Computed values

Within PET-OMat-S (machine-learned potential), an In-for-Si substitution (InSi) (site 1 of 5) in GeSi5C5Sn (P3m1) (1 in 15) is found to have a substitution energy of 1.58 eV.
A Bi-for-Pb substitution (BiPb) (next to 1 Se and 5 Te) in Pb3SnSeTe3 (P4/mmm) (1 in 12) was studied in DFT-PBEsol (remark: doubtful: it includes the strain energy of another functional's geometry), where its substitution energy equals 0.58 eV.
Within DFT-r2SCAN, a Sb-for-Mg substitution (SbMg) (site 1 of 3) in Mg3PAs (Pm) (1 in 18) (remark: doubtful: it includes the strain energy of another functional's geometry) is found to have a substitution energy of 3.69 eV.
A vanadium-for-Mo substitution in ordered W0.5Mo0.5Se2 (C2/m) (1 in 4) was studied in PBE+D3(BJ), where its substitution energy equals 0.13 eV.